Simulation summary

LiCaP [P6_3/mmc]
functional: MACE-MPA-0 (machine-learned potential)
polycrystalline shear modulus in the Voigt-Reuss-Hill approximation: 35.31 GPa
E_VRH: 84.29 GPa
elastic modulus C11: 105.0 GPa
elastic modulus C12: 27.29 GPa
elastic modulus C13: 21.43 GPa
elastic modulus C33: 70.76 GPa